compound  system  method  remark  result
Σ19 (331)[1-10] symmetric tilt grain boundary in rock-salt ZrN  -  LAK + Landauer transport  the same calculation in r2SCAN missed its lab check on pure metals' clean boundaries  specific resistance 1.14 fΩ m²; mean electron reflection probability 56.5 %; Landauer conductance per area 0.4958 ×10¹⁵ S/m²
bcc W(110) / 1 atomic plane of rock-salt TiN(001) / bcc W(110) junction  listed from the bottom up, matched at 15:12:15 surface cells, strained by up to 2.2%, each crystal's close-packed rows turned from the last one's by 8° then 8°  PBEsol + SOC + Landauer transport  the same calculation in r2SCAN missed its lab check on sharp joins of pure metals; an idealized interface; a layer is distorted or partly rebuilt; a lower structure may exist  specific resistance 2.12 fΩ m²; mean electron reflection probability 61.4 %; Landauer conductance per area 0.2893 ×10¹⁵ S/m²
the fcc Rh(111) / 15 atomic planes of N-terminated rock-salt TiN(111) / fcc Rh(111) junction  listed from the bottom up, matched at 9:7:9 surface cells, strained by up to 1.2%, each crystal's close-packed rows turned from the last one's by 19° then 19°, the two leads twinned  r²SCAN + Landauer transport  this method missed its lab check on sharp joins of pure metals; an idealized interface; it has moments that may be an artifact  specific resistance 2.49 fΩ m²; mean electron reflection probability 84.5 %; Landauer conductance per area 0.3393 ×10¹⁵ S/m²
Σ7 (41-50) twin boundary in WC-type WC  -  r²SCAN + Landauer transport  this method missed its lab check on pure metals' clean boundaries  specific resistance 7.63 fΩ m²; mean electron reflection probability 67.2 %; Landauer conductance per area 0.08814 ×10¹⁵ S/m²
Σ77 (645)[11-2] symmetric tilt grain boundary in CsCl-type NiAl  -  LAK + Landauer transport  the same calculation in r2SCAN missed its lab check on pure metals' clean boundaries; a lower structure may exist  specific resistance 0.683 fΩ m²; mean electron reflection probability 42.2 %; Landauer conductance per area 0.6188 ×10¹⁵ S/m²
the Os-rich antiphase boundary on (2 1 0) with displacement vector 1/2[1 -1 1] in CsCl-type OsAl  -  r²SCAN + Landauer transport  this method missed its lab check on pure metals' clean boundaries  specific resistance 1.86 fΩ m²; mean electron reflection probability 71.2 %; Landauer conductance per area 0.3833 ×10¹⁵ S/m²
Σ5 (430)/(100)[001] asymmetric tilt grain boundary in fcc Au  -  PBEsol + Landauer transport  the same calculation in r2SCAN missed its lab check  specific resistance 0.296 fΩ m²; mean electron reflection probability (incident from the (430) grain) 22.1 %; mean electron reflection probability (incident from the (100) grain) 19.3 %; Landauer conductance per area 0.6986 ×10¹⁵ S/m²
Σ13 (001) twist grain boundary in fcc Rh  -  r²SCAN + Landauer transport  this method missed its lab check  specific resistance 0.394 fΩ m²; mean electron reflection probability 48.4 %; Landauer conductance per area 1.228 ×10¹⁵ S/m²
interface between fcc Cu(111) and hcp Ru(0001) with 2.7 interfacial oxygen atoms per nm²  listed from the bottom up, matched at 13:12 surface cells, strained by up to 1.4%, each crystal's close-packed rows turned from the last one's by 16°  LAK + Landauer transport  the same calculation in r2SCAN missed its lab check on sharp joins of pure metals; an idealized interface; a lower structure may exist  specific resistance 0.965 fΩ m²; mean electron reflection probability (incident from the lower Cu) 47.2 %; mean electron reflection probability (incident from the upper Ru) 66.2 %; Landauer conductance per area 0.5873 ×10¹⁵ S/m²
bcc Mo/fcc Ir heterointerface with Mo(110) ∥ Ir(111) as the contact planes  listed from the bottom up, matched at 11:12 surface cells, strained by up to 1.8%, each crystal's close-packed rows turned from the last one's by 13°  r²SCAN + Landauer transport  this method missed its lab check; an idealized interface  specific resistance 0.992 fΩ m²; mean electron reflection probability (incident from the lower Mo) 49.2 %; mean electron reflection probability (incident from the upper Ir) 68.7 %; Landauer conductance per area 0.5938 ×10¹⁵ S/m²
(10-14)[1-210] symmetrical tilt boundary in hexagonal close-packed rhenium  -  PBEsol + Landauer transport  the same calculation in r2SCAN missed its lab check  specific resistance 0.774 fΩ m²; mean electron reflection probability 52.9 %; Landauer conductance per area 0.6836 ×10¹⁵ S/m²
Σ7 (321)[-111] symmetric tilt grain boundary in rock-salt TaC  -  LAK + Landauer transport  the same calculation in r2SCAN missed its lab check on pure metals' clean boundaries  specific resistance 1.43 fΩ m²; mean electron reflection probability 61.3 %; Landauer conductance per area 0.4299 ×10¹⁵ S/m²
bcc W/fcc Ir heterointerface with W(110) ∥ Ir(111) as the contact planes  listed from the bottom up, matched at 14:15 surface cells, strained by up to 1.4%, each crystal's close-packed rows turned from the last one's by 11°  PBEsol + SOC + Landauer transport  the same calculation in r2SCAN missed its lab check; an idealized interface  specific resistance 1.49 fΩ m²; mean electron reflection probability (incident from the lower W) 46.1 %; mean electron reflection probability (incident from the upper Ir) 76.9 %; Landauer conductance per area 0.4134 ×10¹⁵ S/m²
the asymmetric 50.1° grain boundary (2 -3 0)/(-2 8 -7) (Σ39) in CsCl-type RhAl  -  LAK + Landauer transport  the same calculation in r2SCAN missed its lab check on pure metals' clean boundaries  specific resistance 4.56 fΩ m²; mean electron reflection probability (incident from the (2 -3 0) grain) 65.4 %; mean electron reflection probability (incident from the (-2 8 -7) grain) 64.7 %; Landauer conductance per area 0.1424 ×10¹⁵ S/m²
the fcc Cu(001) / Al-terminated L12 Al3Sc(001) junction  listed from the bottom up, matched at 13:5 surface cells, strained by up to 0.1%, each crystal's close-packed rows turned from the last one's by 15°  PBEsol + Landauer transport  the same calculation in r2SCAN missed its lab check on sharp joins of pure metals; an idealized interface  specific resistance 1.69 fΩ m²; mean electron reflection probability (incident from the lower Cu) 69.9 %; mean electron reflection probability (incident from the upper Al3Sc) 42.7 %; Landauer conductance per area 0.3324 ×10¹⁵ S/m²
(77-5)/(-1 -1 11) asymmetric tilt interface between two fcc Ir grains in the Σ3 misorientation about [1-10]  -  PBEsol + Landauer transport  the same calculation in r2SCAN missed its lab check  specific resistance 0.479 fΩ m²; mean electron reflection probability (incident from the (77-5) grain) 47.3 %; mean electron reflection probability (incident from the (-1 -1 11) grain) 50.2 %; Landauer conductance per area 1.017 ×10¹⁵ S/m²
D023 Al3Zr(114) / 7.7 O atoms per nm² / D023 Al3Zr(114) junction  listed from the bottom up, close-packed rows parallel, the two leads aligned  LAK + Landauer transport  the same calculation in r2SCAN missed its lab check on sharp joins of pure metals; an idealized interface  specific resistance 2.57 fΩ m²; mean electron reflection probability 49.5 %; Landauer conductance per area 0.1921 ×10¹⁵ S/m²
CsCl-type RuAl(110) / Si-terminated fluorite CoSi2(111) junction  listed from the bottom up, strained by up to 2.1%, each crystal's close-packed rows turned from the last one's by 9°  LAK + Landauer transport  the same calculation in r2SCAN missed its lab check on sharp joins of pure metals; an idealized interface  specific resistance 1.89 fΩ m²; mean electron reflection probability (incident from the lower RuAl) 74.5 %; mean electron reflection probability (incident from the upper CoSi2) 56.8 %; Landauer conductance per area 0.3483 ×10¹⁵ S/m²
fcc Ir(111) / 1 atomic plane of hcp Ru(0001) / fcc Ir(111) junction  listed from the bottom up, strained by up to 0.4%, close-packed rows parallel, the two leads twinned  PBEsol + Landauer transport  the same calculation in r2SCAN missed its lab check on sharp joins of pure metals; an idealized interface  specific resistance 0.203 fΩ m²; mean electron reflection probability 28.0 %; Landauer conductance per area 1.382 ×10¹⁵ S/m²
Σ11 (554)/(-1-18)[1-10] asymmetric tilt grain boundary in bcc Mo  -  r²SCAN + Landauer transport  this method missed its lab check; may not be converged  specific resistance 1.09 fΩ m²; mean electron reflection probability (incident from the (554) grain) 56.7 %; mean electron reflection probability (incident from the (-1-18) grain) 57.7 %; Landauer conductance per area 0.5234 ×10¹⁵ S/m²
the asymmetric 8.2° tilt grain boundary about [0001], (1 -2 1 0)/(3 -8 5 0) in hcp Ru  -  r²SCAN + Landauer transport  this method missed its lab check; a lower structure may exist  specific resistance 0.278 fΩ m²; mean electron reflection probability (incident from the (1 -2 1 0) grain) 28.5 %; mean electron reflection probability (incident from the (3 -8 5 0) grain) 29.2 %; Landauer conductance per area 1.039 ×10¹⁵ S/m²
the fcc Cu(111) / C11b WSi2(110) junction  listed from the bottom up, matched at 3:1 surface cells, strained by up to 1.9%, close-packed rows parallel  LAK + Landauer transport  the same calculation in r2SCAN missed its lab check on sharp joins of pure metals; an idealized interface; sensitive to the cell, as the crystal has few channels  specific resistance 11.8 fΩ m²; mean electron reflection probability (incident from the lower Cu) 94.4 %; mean electron reflection probability (incident from the upper WSi2) 52.2 %; Landauer conductance per area 0.06196 ×10¹⁵ S/m²
CsCl-type RuAl(110) / 6 atomic planes of rock-salt TiN(001) / CsCl-type RuAl(110) junction  listed from the bottom up, matched at 7:10:7 surface cells, strained by up to 0.9%, each crystal's close-packed rows turned from the last one's by 9° then 9°  r²SCAN + Landauer transport  this method missed its lab check on sharp joins of pure metals; an idealized interface; it has moments that may be an artifact  specific resistance 4.55 fΩ m²; mean electron reflection probability 86.1 %; Landauer conductance per area 0.1894 ×10¹⁵ S/m²
asymmetric 44.4° grain boundary (1 -11 5)/(-1 -1 1) (Σ21) in CsCl-type IrAl  -  PBEsol + SOC + Landauer transport  the same calculation in r2SCAN missed its lab check on pure metals' clean boundaries; a form of nearly equal energy has another resistance; may not be converged  specific resistance 7.22 fΩ m²; mean electron reflection probability 68.8 %; Landauer conductance per area 0.09534 ×10¹⁵ S/m²
C11b MoSi2(110) / about 5 Å of melt-quenched TaN / C11b MoSi2(110) junction  the lowest in energy of 3 small samples, listed from the bottom up, close-packed rows parallel  PBEsol + Landauer transport  the same calculation in r2SCAN missed its lab check on sharp joins of pure metals; a learned potential made the glass; sensitive to the cell, as the crystal has few channels  specific resistance 22.1 fΩ m²; mean electron reflection probability 73.0 %; Landauer conductance per area 0.03301 ×10¹⁵ S/m²
bcc Mo(110) / 3 atomic planes of N-terminated rock-salt TiN(111) / bcc W(110) junction  listed from the bottom up, matched at 10:9:10 surface cells, strained by up to 1.1%, close-packed rows parallel  PBEsol + Landauer transport  the same calculation in r2SCAN missed its lab check on sharp joins of pure metals; an idealized interface  specific resistance 2.42 fΩ m²; mean electron reflection probability (incident from the lower Mo) 75.2 %; mean electron reflection probability (incident from the upper W) 67.3 %; Landauer conductance per area 0.2944 ×10¹⁵ S/m²
the bcc W(110) / 7 C atoms per nm² / bcc W(110) junction  listed from the bottom up, close-packed rows parallel  PBEsol + Landauer transport  the same calculation in r2SCAN missed its lab check on sharp joins of pure metals; an idealized interface  specific resistance 1.05 fΩ m²; mean electron reflection probability 48.3 %; Landauer conductance per area 0.4598 ×10¹⁵ S/m²
N-terminated rock-salt TiN(111) / MnP-type NiSi(010) junction  listed from the bottom up, matched at 15:4 surface cells, strained by up to 3%, each crystal's close-packed rows turned from the last one's by 6°  r²SCAN + Landauer transport  this method missed its lab check on sharp joins of pure metals; an idealized interface  specific resistance 2.80 fΩ m²; mean electron reflection probability (incident from the lower TiN) 81.1 %; mean electron reflection probability (incident from the upper NiSi) 57.2 %; Landauer conductance per area 0.2472 ×10¹⁵ S/m²
(30-34)[1-210] symmetrical tilt boundary in hexagonal close-packed osmium  -  PBEsol + SOC + Landauer transport  the same calculation in r2SCAN missed its lab check  specific resistance 0.684 fΩ m²; mean electron reflection probability 47.8 %; Landauer conductance per area 0.6980 ×10¹⁵ S/m²
hcp Ru(0001) / Sc-terminated C15 Al2Sc(111) junction  listed from the bottom up, matched at 4:1 surface cells, strained by up to 0.6%, close-packed rows parallel  LAK + Landauer transport  the same calculation in r2SCAN missed its lab check on sharp joins of pure metals; an idealized interface  specific resistance 2.50 fΩ m²; mean electron reflection probability (incident from the lower Ru) 84.1 %; mean electron reflection probability (incident from the upper Al2Sc) 50.9 %; Landauer conductance per area 0.2701 ×10¹⁵ S/m²
Al/Ru/Al trilayer of fcc Al(111) and hcp Ru(0001), the Ru being 4 atomic planes thick  listed from the bottom up, strained by up to 3%, close-packed rows parallel, the two leads aligned  r²SCAN + Landauer transport  this method missed its lab check on sharp joins of pure metals; an idealized interface  specific resistance 1.41 fΩ m²; mean electron reflection probability 67.0 %; Landauer conductance per area 0.4741 ×10¹⁵ S/m²
Σ13 (31-40)[0001] symmetric tilt grain boundary in hcp Hf  -  r²SCAN + Landauer transport  this method missed its lab check; may depend on the cell's size  specific resistance 4.19 fΩ m²; mean electron reflection probability 68.3 %; Landauer conductance per area 0.1631 ×10¹⁵ S/m²